Simulation summary

## Al2W3Mo2Ta in C2
r2SCAN results
average Mo-site bond length (14 nearest neighbors): 2.906 Å

## Al6CoWMo in P2
r2SCAN results
average Mo-site bond length (14 nearest neighbors): 2.854 Å